titanium(IV) oxide(001) slab (space group No. 62), 9.1 Å thick film
functional: PBE
surface energy per unit area: 0.73 J/m²
measured: TiO2 (rutile, P42/mnm): mean surface energy 2.2 J/m² (calorimetry)

lanthanum yttriate(11$\bar{2}$0) slab (space group No. 164), 3.8 Å thick film
functional: LDA
surface energy per unit area: 1.20 J/m²

CuInAlO$_{4}$ (space group No. 160), neutral Al on the Cu site, calculated in a cell of 28 atoms
functional: BLYP
remark: doubtful
density of states N(E) averaged over approximately E$_{F}$ ± 0.4 eV: 0.233 states/eV per atom
spin polarization near the Fermi level: -78.17 %

TaTiSi$_{2}$, (010) thin film, thickness t ≈ 10 Å (ordered-cell indices), V substitution at the outermost Ta sites
functional: PBEsol
total magnetic moment per atom: 0.26 Bohr magnetons per atom

NbWCr$_{2}$N$_{2}$(100) slab (space group No. 129), 7.5 Å thick film
functional: r2SCAN
remark: doubtful: it includes the strain energy of another functional's geometry
surface energy per unit area: 3.34 J/m²

scandium orthoaluminate (space group No. 161)
functional: r2SCAN
hole effective mass (harmonic mean over directions): 1.095 m_e

MgScSe2I (space group I-4m2)
functional: PBEsol
remark: without LO-TO splitting
highest phonon wavenumber at q = 0 (without LO–TO splitting): 295 cm⁻¹

germanium(IV) oxide (space group No. 96)
functional: r2SCAN
formation energy per atom: -1.75 eV/atom
measured: GeO2 (phase not stated): formation enthalpy -580 kJ/mol (298 K)

Sn$_{3}$ZnO$_{4}$ (space group No. 107), 2D sheet, 2-layer stack
functional: LDA
remark: doubtful
valence band maximum below the vacuum level: 5.31 eV

ZrTiO4 (space group I-4m2), (100) surface, 7.8 Å film
functional: HSE06
valence band maximum below the vacuum level: 7.83 eV

ordered GaTe$_{0.75}$S$_{0.25}$ (space group No. 8)
functional: PBE0@PBE
theoretical band gap: 1.61 eV

fcc scandium
functional: r2SCAN
density of states N(E) averaged over approximately E$_{F}$ ± 0.2 eV: 1.915 states/eV per atom
⟨v$_{F}$⟩: 2.833 10⁵ m/s